DFT results

Calculations on Cd vacancy in CsCdP3O9 (Pnma) with r2SCAN with HSE06 band edges (remark: further charges may be stable) yield a number of unpaired electrons (q = 0) of 2, a number of unpaired electrons (q = -1) of 1 and a number of unpaired electrons (q = -2) of 0.00.
Calculations on the (112) surface of TmZnSn2 (P4/nmm) (ending in Sn over Tm2Zn2Sn2) with r²SCAN yield a surface formation energy of 0.8 J/m2.
Calculations on a vacancy on the Mg sublattice in tilasite (AsCaFMgO<sub>4</sub>) with r2SCAN with HSE06 band edges yield a zero-phonon energy for electron capture at a centre of charge -1 of 4.06 eV, a Franck–Condon shift for electron capture at charge -1 of 1.63 eV, a mean phonon energy ħω for electron capture at q = -1 of 61 meV, a Huang–Rhys factor (lower bound) for electron capture in the -1 charge state of 26.9, a classical nonradiative multiphonon (NMP) barrier for electron capture in charge state -1 of 0.90 eV and an emission peak energy for radiative electron capture in charge state -1 of 2.43 eV.
Calculations on the (100) surface of barium lanthanum copper sulfide (BaLaCuS<sub>3</sub>) (Pnma) (outermost layer Ba, subsurface S, LaS, Cu and S) with r²SCAN yield an unoccupied surface-state position below the conduction band edge of 0.28 eV and a direction-averaged surface stress (tensile positive) of -0.1 N/m.
With r2SCAN+U, we obtain for the (001) surface of perovskite scandium chromite (outermost layer 2 O, subsurface O) an occupied surface-state energy relative to the VBM of 0.24 eV, an unoccupied surface-state position below the conduction band edge of 0.48 eV and a direction-averaged surface stress (tensile positive) of 2.1 N/m.
Calculations on Si on the Al site in Mg-Ti-Ir-Al compound MgTiIrAl (F-43m) with r2SCAN with HSE06 band edges yield a charge-state transition level (+/0) referenced to the VBM of 1.61 eV and a charge-state transition level (+/0) under the CBM of 0.01 eV.
With r2SCAN with HSE06 band edges, we obtain for S on the O site in Cd<sub>2</sub>O<sub>17</sub>P<sub>6</sub> (P2<sub>1</sub>/c) (4e Wyckoff site, (x, y, z) = (0.45, 0.64, 0.58)) (remark: By its imaginary polar vibration the perfect crystal would distort at 0 K, and these numbers are for the undistorted form) a charge-state transition level (2+/+) referenced to the VBM of 1.23 eV, a charge-state transition level (2+/+) under the CBM of 5.22 eV, a charge-state transition level (+/0) referenced to the VBM of 1.31 eV and a charge-state transition level (+/0) under the CBM of 5.14 eV.
With r²SCAN, we obtain for the (110) surface of Fe3PtN (Pm-3m) (ending in 2 Fe over FePtN) a workfunction of 3.9 eV.
Calculations on tin vanadium oxide (SnVO<sub>2</sub>) (C2/m) with r2SCAN+U yield a DOS at E<sub>F</sub> with SOC of 0.11 per eV per atom.
Calculations on the (10-12) surface of CrB2 (P63/mmc) (ending in Cr over B) with r²SCAN yield a site-projected magnetic moment of the outermost Cr atoms of 1.89 Bohr magnetons.
With HSE06, we obtain for the (001) surface of ZnAl<sub>2</sub>S<sub>4</sub> (zinc aluminum sulfide) (I-4) (outermost layer half a layer of Al, subsurface 2 S, from the bulk band edges) an ionisation energy of 8.7 eV.
With r²SCAN, we obtain for the (11-20) surface of sodium platinum carbide (Na<sub>2</sub>PtC<sub>2</sub>) (P-3m1) (outermost layer Na<sub>2</sub>PtC<sub>2</sub>, subsurface Na<sub>2</sub>PtC<sub>2</sub>) a workfunction of 3.5 eV.